Simulation summary

With r²SCAN+rVV10, we obtain for a slab model of the antipolar orthorhombic Pbca Hf0.5Zr0.5O2 (001) surface (free-standing, 6 cation layers) (indexed on a 10.0 × 5.2 × 5.1 Å cell, Hf and Zr in alternate planes, with 2 H2O taken up on each face per 53 Å² cell) (remark: not checked against measurements; sensitive to the arrangement of H; the k-mesh can miss a band edge) a mean electron affinity χ of the two faces, referenced to the bulk conduction band minimum of 1.93 eV.
With r²SCAN+rVV10, we obtain for a slab model of the tetragonal HfO2 (001) surface (P42/nmc, free-standing, 6 cation layers) (indexed on a 3.6 × 3.6 × 5.2 Å cell, at -3% biaxial strain, bare) (remark: not checked against measurements; the k-mesh can miss a band edge) a mean electron affinity χ of the two faces, referenced to the bulk conduction band minimum of 3.17 eV.
Calculations on a free-standing (101) film of 8 cation layers cut from tetragonal (P42/nmc) ZrO2 (indexed on a 3.6 × 3.6 × 5.2 Å cell, with 4 H2O taken up on each face per 45 Å² cell) with r²SCAN+rVV10 (remark: not checked against measurements; sensitive to the arrangement of H; the k-mesh can miss a band edge) yield a mean electron affinity χ of the two faces, referenced to the bulk conduction band minimum of 1.29 eV.
With r²SCAN+rVV10, we obtain for an unsupported ultrathin film of rutile-phase TiO2 (P42/mnm) consisting of 6 cation planes parallel to (100) (bare) (remark: not checked against measurements; the k-mesh can miss a band edge) a mean electron affinity χ of the two faces, referenced to the bulk conduction band minimum of 5.48 eV.
Calculations on a freestanding (100)-oriented cubic fluorite CeO2 (Fm-3m) film 6 cation layers thick (with 3 H2O taken up on each face per 29 Å² cell) with r²SCAN+rVV10 (remark: not checked against measurements; some molecules are loosely bound and turn easily; sensitive to the arrangement of H; the k-mesh can miss a band edge) yield an electron affinity (EA) from the bulk conduction band minimum, higher-vacuum-level face of 4.82 eV and an E_vac − E_CBM(bulk) at the face with the lower vacuum level of 4.54 eV.